{"compound": "NiGa7Al24N32", "space_group": "Cm, monoclinic", "method": "DFT (r2SCAN)", "ΔHf [eV per atom]": -1.3}
{"compound": "Tl2Hf5N3", "space_group": "R-3m", "system": "(01-15) surface", "method": "DFT (r2SCAN)", "surface formation energy [J/m²]": 1.5}
{"compound": "Lu15BiZr16O56", "space_group": "C2, monoclinic", "method": "hybrid DFT (HSE06)", "calculated band gap [eV]": 5.0}
{"compound": "ThAsS", "space_group": "P4/nmm, tetragonal", "method": "r²SCAN+rVV10", "elongation of the equilibrium crystal habit": 1, "Wulff shape flatness": 1.24, "fractional area of the dominant set of symmetry-equivalent faces on the Wulff polyhedron [%]": 39, "weighted surface energy of the Wulff shape [J/m²]": 0.971, "5 nm particle formation energy [eV per atom]": -1.613, "equilibrium morphology sphericity": 0.92}
{"compound": "Sc3TiN4", "space_group": "Cmmm, orthorhombic", "system": "Zn at an interstitial site (Zn_i)", "method": "DFT (r2SCAN)", "binding energy (BE) of one additional Zn atom [eV]": -6.32, "intercalation voltage for one added Zn atom [V]": -3.16, "V(host + one Zn atom) − V(host) [Å^3]": 20.8, "Zn-induced change in net cell magnetic moment (one atom added) [Bohr magnetons]": 0.00}
{"compound": "LaYO2(O2)", "space_group": "Cm, monoclinic", "method": "DFT (r2SCAN)", "ΔHf [eV per atom]": -3.2}
{"compound": "K2SrTh2Mo6O24", "space_group": "P-1, triclinic", "system": "Ta substitutional on Mo (Ta_Mo)", "method": "r²SCAN, against HSE06's band edges", "donor ionisation energy (EC − ED) [eV]": 2.45, "acceptor level position above Ev [eV]": 1.57, "distance of the deepest charge transition level from the closer band edge [eV]": 1.57}
{"compound": "Ag2SbTe3", "space_group": "Immm, orthorhombic", "method": "r²SCAN+rVV10", "density ρ [g/cm^3]": 7.55, "ΔE vs. competing phases [meV atom⁻¹]": 22, "cohesion energy [eV per atom]": 2.85, "density of states at the Fermi level [per eV per atom]": 0.51}
{"compound": "HfTaSe4", "space_group": "C2/m, monoclinic", "method": "r²SCAN+D4", "cell volume per atom [A^3/atom]": 24}
{"compound": "NiTe", "space_group": "P42/m, tetragonal", "method": "r²SCAN+rVV10", "density ρ [g/cm^3]": 7.40, "ΔE vs. competing phases [meV atom⁻¹]": 211, "cohesion energy [eV per atom]": 3.70, "density of states at the Fermi level [per eV per atom]": 0.19, "experiment": "NiTe (NiAs type, P63/mmc): density = 8.08 g/cm³ (powder, pycnometry); NiTe (P63/mmc): cohesive energy = 660 kJ/mol (heats of formation)"}
{"compound": "SrBi3", "space_group": "Pm-3m, cubic", "method": "DFT (r2SCAN)", "density ρ [g/cm^3]": 9.20, "ΔE vs. competing phases [meV atom⁻¹]": 54, "cohesion energy [eV per atom]": 2.63, "density of states at the Fermi level [per eV per atom]": 0.44}
{"compound": "ilmenite-type MgGeO3", "space_group": "R-3, rhombohedral", "method": "DFT (r2SCAN)", "electron DOS mass [m_0]": 0.36, "DOS effective mass md* for holes [m_0]": 10.82, "minimum energy separation to the next conduction band for states near the CBM [eV]": 2.84, "m*e along the lightest axis [m_0]": 0.35, "maximum directional electron effective mass [m_0]": 0.40, "energy separation between the CBM and the opposite-spin conduction band edge [eV]": 0.00}
{"compound": "Li2Mn2Si4O11", "space_group": "P-1", "method": "r²SCAN+U", "modulus of elasticity in shear [GPa]": 41, "Young's modulus of elasticity [GPa]": 105}
{"compound": "Hf2Ta2VAlC4", "space_group": "P63/mmc, hexagonal", "method": "DFT (r2SCAN)", "modulus of elasticity in shear [GPa]": 160, "Young's modulus of elasticity [GPa]": 384}
{"compound": "ZnAl10O16", "space_group": "Cm, monoclinic", "system": "(010)-oriented surface", "method": "DFT (r2SCAN)", "surface formation energy [J/m²]": 1.8}
{"compound": "YAl3N4", "space_group": "Cm, monoclinic", "method": "r²SCAN, averaged at 300 K, over all directions", "average hole effective mass [m_0]": 2.98}
{"compound": "CoNi3Ge8", "space_group": "Pm-3m, cubic", "system": "(111)-oriented surface", "method": "RPBE", "hydrogen adsorption energy calculated with the RPBE functional [eV]": 0.27}
{"compound": "Rh4SnSb3", "space_group": "Pm, monoclinic", "method": "r²SCAN+rVV10", "elongation of the equilibrium crystal habit": 1.02, "Wulff shape flatness": 1.05, "fractional area of the dominant set of symmetry-equivalent faces on the Wulff polyhedron [%]": 30, "weighted surface energy of the Wulff shape [J/m²]": 1.473, "5 nm particle formation energy [eV per atom]": -0.349, "equilibrium morphology sphericity": 0.94}
{"compound": "orthorhombic CaHfO3", "space_group": "Pnma, orthorhombic", "method": "DFT (r2SCAN)", "position of the hole polaron level relative to the valence band edge [eV]": 1.89, "hole self-trapping energy [eV]": 0.661}
{"compound": "ordered Hg0.125Zn0.875O2", "space_group": "R-3, rhombohedral", "method": "r²SCANh", "cell volume per atom [A^3/atom]": 10}
{"compound": "RbUCl6", "space_group": "R-3, rhombohedral", "method": "r²SCAN+rVV10", "remark": "the magnetic order is undecided", "highest magnetic moment on any atom [Bohr magnetons]": 1.09, "volume magnetization μ0M [T]": 0.05, "E(lowest non-FM order) − E(FM) [meV per magnetic atom]": 0.0}
{"compound": "SrZrO3", "space_group": "Cmcm", "method": "HSE06 with spin-orbit coupling where it matters, over all directions", "electron effective mass [m_0]": 0.60}
{"compound": "TlF3", "space_group": "Pnma, orthorhombic", "method": "r²SCAN+rVV10", "calculated band gap [eV]": 1.9}
{"compound": "ErInTe2", "space_group": "R-3m, rhombohedral", "method": "r²SCAN+rVV10", "cell volume per atom [A^3/atom]": 33}
{"compound": "Fe2GaO2(BO3)", "space_group": "Pbam, orthorhombic", "method": "r²SCAN+U", "density ρ [g/cm^3]": 5.10, "ΔE vs. competing phases [meV atom⁻¹]": -11}
{"compound": "YPd6Cd5", "space_group": "P2/m, monoclinic", "method": "DFT (r2SCAN)", "magnetic moment per atom [μB/atom]": 0.0}
{"compound": "α-AgGaO2", "method": "r²SCAN+U", "ΔHf [eV per atom]": -1.5}
{"compound": "Cu6MnWSe8", "space_group": "F-43m", "method": "r²SCAN+rVV10", "cell volume per atom [A^3/atom]": 21}
{"compound": "PbZr2O2", "space_group": "I4/mmm", "method": "r²SCAN+rVV10", "cell volume per atom [A^3/atom]": 16}
{"compound": "Zr3SnO8", "space_group": "P-1, triclinic", "system": "(1-12)-oriented surface", "method": "DFT (r2SCAN)", "surface formation energy [J/m²]": 1.2}
{"compound": "CsMoO2F3", "space_group": "Imma, orthorhombic", "system": "(011)-oriented surface", "method": "r²SCAN+rVV10", "surface formation energy [J/m²]": 0.2}
{"compound": "B3 AlP", "system": "(110)-oriented surface", "method": "HSE06, as a correction to r²SCAN+rVV10", "HSE06 ionisation potential (IP) [eV]": 6.19, "electron affinity χ of the lowest-energy surface calculated with HSE06 [eV]": 3.92}